Computed values

[DD-PBE0 on HSE06 geometries] monoclinic HfO2, pair made of S at the O position and Sr at the Hf position, charge state -1, total spin 1/2, O site with CN = 3 (avg. O–Hf 2.08 Å), point group ≈ C1 (remark: this charge is never the stable one): total net spin on hafnium atoms = 0.00 electrons, total net spin on oxygen atoms = 0.41 electrons, total net spin on sulfur atoms = 0.57 electrons, total net spin on strontium atoms = 0.02 electrons
[DD-PBE0 on HSE06 geometries] ordered Hf0.5Zr0.5O2 (Pc), W at the Hf position, polar orthorhombic phase, Hf/Zr in alternating (001) planes, q = 0, S = 1, approx. C1 symmetry: total net spin on hafnium atoms = 0.03 electrons, total net spin on oxygen atoms = 0.42 electrons, total net spin on tungsten atoms = 1.50 electrons, total net spin on zirconium atoms = 0.05 electrons
[PBEsol on HSE06 geometries] zircon-type HfO4Si, pair made of antisite Si on the Hf sublattice and Y at the Hf position, q = -2, S = 1/2, approximately C1 symmetry: total net spin on hafnium atoms = 0.01 electrons, total net spin on oxygen atoms = 0.37 electrons, total net spin on silicon atoms = 0.61 electrons, total net spin on yttrium atoms = 0.00 electrons